Calculated properties

## NaO3(010) slab (Imm2, no. 44), 13.5 Å film
HSE03 results
work function Φ: 5.7 eV

## A-site-ordered perovskite CaCu3Mn4O12, Sb dopant on a Mn site, 1 in 8
r2SCAN+rVV10 results
remark: doubtful: the run may have ended in a false, metastable or unconverged electronic or spin state
calculated widest DOS gap near the Fermi level E_F: 0.249 eV
calculated HOMO-LUMO gap: 0.000 eV

## RhPdZnAl(110) slab (P4mm, no. 99), 6.4 Å film
BLYP results
remark: doubtful: it includes the strain energy of another functional's geometry
specific surface energy: 1.1 J/m²

## orthorhombic AgCNS, vanadium dopant on an Ag site, 1 in 8
DFT (PBEsol) results
lattice parameter a: 6.736 Å
b: 11.04 Å
unit-cell edge length c: 4.021 Å
mean shortest interatomic distance from the doping site: 1.943 Å
relative change in volume per atom: -5.499 %

## Sc3Ru2Au (P4/mmm, no. 123), neutral vacancy on the Sc sublattice (13-fold site), 24-atom cell
HSE12s results
density of states N(E) averaged over approximately E_F ± 0.4 eV: 0.381 states/eV per atom

## Ti6Ga2C (P-62m, no. 189), neutral H at an interstitial site, 27-atom cell, from the pure elements
DFT (r2SCAN) results
formation energy E_f: -0.7 eV

## Ta4Co5 (I4/mmm), (100) surface, 4.0 Å film
PBEsol+SOC results
net magnetization: 0.7 μ_B/atom

## Mg6MnO8 (Fm-3m, no. 225)
PET-OMat-S (machine-learned potential) results
bulk modulus B_0: 135 GPa